When an O vacancy holding one H in amorphous InGaZnO4 (cooled at 270 K/ps) (Fermi level at the conduction band minimum, against ½O2 and ½H2) is calculated with HSE06 (relaxed in HSE06) (remark: a learned potential made the glass; not checked against measurements), the root-mean-square deviation of the formation energy from its site average, charge +1 is 0.41 eV. When H interstitial in amorphous In-Ga-Zn-O (In:Ga:Zn = 1:3:6) (Fermi level at the conduction band minimum, against ½H2) is calculated with DD-PBE0 (remark: a learned potential made the glass; not checked against measurements), the root-mean-square deviation of the formation energy from its site average, charge +1 is 0.23 eV and the standard deviation σ of the site-resolved formation energies at charge -1 (hydridic H only at charge -1) is 0.34 eV. We ran DD-PBE0 on nitrogen substituting for oxygen in amorphous indium zinc oxide with In:Zn = 1:3 (Fermi level at the conduction band minimum, against ½N2 and ½O2) (remark: a learned potential made the glass; not checked against measurements, and a related check on crystals missed) and found that its root-mean-square deviation of the formation energy from its site average, charge +1 is 0.53 eV and its root-mean-square deviation of the formation energy from its site average, charge -1 is 0.24 eV. When the N_O defect in a-In-Ga-Zn-O with a cation ratio of In:Ga:Zn = 10:1:1 (Fermi level at the conduction band minimum, against ½N2 and ½O2) is calculated with DFT (r2SCAN) (remark: a learned potential made the glass; not checked against measurements, and a related check on crystals missed; a single hole may be bound too weakly), the root-mean-square deviation of the formation energy from its site average, charge 0 is 0.21 eV. We ran DFT (r2SCAN) on fluorine interstitial (F_i) in amorphous In-Zn oxide with In:Zn = 1:1 (Fermi level at the conduction band minimum, against ½F2) (remark: a learned potential made the glass; not checked against measurements) and found that its root-mean-square deviation of the formation energy from its site average, charge -1 is 0.28 eV. We ran HISS on oxygen interstitial (O_i) in amorphous In-Zn oxide with In:Zn = 5:1 (Fermi level at the conduction band minimum, against ½O2) (remark: a learned potential made the glass; not checked against measurements, and a related check on crystals missed) and found that its root-mean-square deviation of the formation energy from its site average, charge 0 is 0.25 eV and its root-mean-square deviation of the formation energy from its site average, charge -2 is 0.30 eV. When F on O's site in amorphous In-Ga-Zn oxide (In:Ga:Zn = 1:2:1) (Fermi level at the conduction band minimum, against ½F2 and ½O2) is calculated with HSE06 (relaxed in HSE06) (remark: a learned potential made the glass; not checked against measurements), the root-mean-square deviation of the formation energy from its site average, charge +1 is 0.27 eV. We ran HISS on fluorine substituting for oxygen in amorphous indium gallium oxide with In:Ga = 1:5 (Fermi level at the conduction band minimum, against ½F2 and ½O2) (remark: a learned potential made the glass; not checked against measurements; some of its traps are shallow in r2SCAN, and may ionise in a larger cell) and found that its root-mean-square deviation of the formation energy from its site average, charge -1 is 0.47 eV.